compound & symmetry & experiment & functional & remark & formation energy per atom [eV per atom] \\
\hline
SiSn & P3m1 & - & SevenNet-0 (machine-learned potential) & - & 0.18 \\
In$_{8}$AlGaP$_{6}$As$_{4}$ & P1 & - & GGA-PBE & - & -0.27 \\
fluorite CdF2 & Fm-3m & formation enthalpy = -700.4 kJ/mol, or -2.42 eV/atom (C1 (fluorite), 298.15 K) & PBEsol+D3(BJ) & doubtful: it includes the strain energy of another functional's geometry & -2.12 \\
Li$_{4}$Ta$_{3}$NbO$_{12}$ & R3 & - & r²SCAN & - & -2.95 \\
VWMoSi$_{6}$ & Fmm2 & - & SevenNet-l3i5 (machine-learned potential) & - & -0.43 \\
In$_{2}$AlPAs$_{2}$ & P3m1 & - & GGA-PBE & - & -0.31 \\
GeHf$_{2}$SnSi$_{2}$N$_{8}$ & Pm & - & PET-OMat-S (machine-learned potential) & - & -0.79 \\
InAlO$_{3}$ & Imma & - & GGA-PBE & - & -2.18 \\
ordered PbS$_{0.5}$Te$_{0.5}$ & R-3m & - & PET-OMat-S (machine-learned potential) & - & -0.46 \\
Ca$_{8}$BiSb$_{3}$O$_{2}$ & Amm2 & - & GGA-PBE & - & -1.60 \\
MgSn$_{2}$ZnO$_{4}$ & Cmmm & - & GGA-PBEsol & - & -1.24 \\
W4S3Se2Te3 & Pm & - & PET-OMat-S (machine-learned potential) & doubtful: it includes the strain energy of another functional's geometry & -0.38 \\